Calculated properties

r2SCAN gives zinc blende Zn0.67Mg0.33O with Sr on 4.17% of the cation sites (stress-free, one quasi-random Zn30Mg16Sr2O48 cell) (remark: not checked against measurements) an energy relative to the wurtzite-type (B4) structure of 29.2 meV per formula unit. r2SCAN predicts that Bi_La in A-type lanthanum oxide (spin-polarized, total moment 0 μB at charge state 0 and 1 μB at charge state -1, not the lowest-energy structure but a metastable one at charge state 0) (remark: one charge is never the lowest (negative U); the host also self-traps holes; from an extrapolated curve; such barriers missed their lab check, and real ones can be far lower) has a nonradiative hole capture barrier in the Marcus approximation, charge state -1 before capture of 0.78 eV. DD-PBE0 on HSE06 geometries predicts that Nb_Si in beta-silicon nitride (charge -1, spin 1, about Cs symmetry, nucleus: Si with 4 N at 1.69 to 1.75 Å, 3.34 Å from the atom with the most spin, mean of 2 alike) (remark: the isotropic part lacks core polarization) has an isotropic ²⁹Si hyperfine parameter A_iso of -18.8 MHz and an axial component b of the ²⁹Si hyperfine tensor (A∥ = a + 2b) of -0.81 MHz. one-shot HSE06 on r2SCAN+rVV10 orbitals and geometries gives an unsupported (001) nanosheet comprising 6 cationic layers of antipolar Pbca-Hf₀.₅Zr₀.₅O₂ (orientation referred to a 10.0 × 5.2 × 5.1 Å cell, alternate Hf and Zr planes, clean slab, 2 Y replacing Hf and 1 O vacancy per 53 Å² lateral cell, dopants at the surface cation layer) (remark: not checked against measurements; includes a lasting rearrangement of the host; the k-mesh can miss a band edge) an E_vac − E_VBM at the surface closest to the dopants of 7.60 eV, a far-side ionization potential (IP) of 7.71 eV, an electron affinity χ on the dopant side of 2.61 eV, an electron affinity (E_vac − E_C), far face of 2.71 eV and a calculated band gap E_g (counting any surface states) of 4.99 eV.